Within hybrid DFT (HSE06), Ag on In's site in InAlP2 (space group P-4m2) is found to have a minimum Ag–P interatomic distance in charge state +1 of 2.49 angstrom, a distance of the Ag atom from the lattice site, charge +1 of 0.02 angstrom, a minimum Ag–P interatomic distance in charge state 0 of 2.50 angstrom, a distance of the Ag atom from the lattice site, charge 0 of 0.01 angstrom, a minimum Ag–P interatomic distance in charge state -1 of 2.49 angstrom and a distance of the Ag atom from the lattice site, charge -1 of 0.01 angstrom.